Simulation summary

| formula | symmetry | system | functional | result |
|---|---|---|---|---|
| LaYAl₂O₆ | Pmma, orthorhombic | Pmma order with 33% unlike pairs | MACE-MPA-0 (machine-learned potential) | formation energy -3.44 eV atom⁻¹ |
| Pt7Pd | Fm-3m | +1.5% biaxial strain in the (001) plane | PET-MAD-S 1.6 (machine-learned potential) | volume per atom 15.4 Å3/atom |
| C₁₄H₈S₂ | P2₁/c, monoclinic | at 4 GPa | optB88-vdW | conduction-band effective mass 1.51 m_e |
| cubic perovskite KNbO₃ | - | at 4 GPa | r2SCAN | conduction-band effective mass 0.41 m_e |